According to transition-state theory on ωB97M-V//r2SCAN+rVV10, the etch step (*Si)3SiCl + H2O(g) + H2O(g) → (*Si)3Si(OH) + HCl(g) + H2O(g) (H2O replacing Cl, with a second H2O as the proton's relay) on Si(111), with one Cl on each top Si atom (1.15 nm² cell) (remark: r2SCAN+rVV10 missed its lab check on barriers) has a log10 of the rate constant of crossing the barrier in s⁻¹ (from the adsorbed state, 25 °C) of -4.5, a log10 of the rate constant of crossing the barrier in s⁻¹ (from the adsorbed state, 250 °C) of 1.7 and a log10 of the rate constant of crossing the barrier in s⁻¹ (from the adsorbed state, 600 °C) of 4.9.
According to transition-state theory on HSE06-D3(BJ)//r2SCAN+rVV10, the reaction Cl* + H* → HCl(g) (recombinative desorption) at neighbouring atoms of two dimers in one row (Si-Cl and Si-H) on otherwise clean Ge(001)-(2×1) with all first-layer atoms being Si (periodic surface cell, 2.56 nm²) (remark: r2SCAN+rVV10 missed its lab check on barriers; a state with two lone dangling bonds may have a lower, spin-polarized form; the products lie above the transition state; the saddle may be that of another motion) has a log10 of the rate constant of crossing the barrier in s⁻¹ (300 °C) of -6.3, a log10 of the rate constant of crossing the barrier in s⁻¹ (400 °C) of -3.3 and a log10 of the rate constant of crossing the barrier in s⁻¹ (500 °C) of -1.0.
At the transition-state theory on ωB97M-V//r2SCAN+rVV10 level, the reaction O-Si(nPr)(OMe)2* + H2O → O-Si(nPr)(OH)(OMe)* + MeOH (co-reactant's ligand exchange; following O-H* + Si(nPr)(OMe)3 → O-Si(nPr)(OMe)2* + MeOH; the grafted Si is bonded to one O of the surface) on a-SiO2 surface, OH coverage 4.1 nm⁻² (periodic surface cell, 1.45 nm²) (remark: r2SCAN+rVV10 missed its lab check on barriers; one patch of a glass that a learned potential made) shows a log10 of the rate constant of crossing the barrier in s⁻¹ (from the adsorbed state, 300 °C) of 2.9 and a log10 of the rate constant of crossing the barrier in s⁻¹ (from the adsorbed state, 400 °C) of 4.2.